- dried amorphous SiO2, with strained, exposed Si and 1.4 free OH per nm², C atom (in C2F3O2; bonded to 3 F and C) of reacted CF3COOH (split into C2F3O2 (on Si) and H (on O)), coverage 0.69 per nm²: r2SCAN ΔSCF on r2SCAN+rVV10 geometries (remark: not checked against measurements; one small patch, and a learned potential made the glass; the surface is metastable, as it has a lower form; other products may be lower) core-level C 1s binding-energy shift (relative to C bonded to 3 F and C in gaseous CF3COOH) -0.52 eV, initial-state part of the C 1s shift (relative to C bonded to 3 F and C in gaseous CF3COOH) 0.15 eV, final-state (screening) part of the C 1s shift (relative to C bonded to 3 F and C in gaseous CF3COOH) -0.67 eV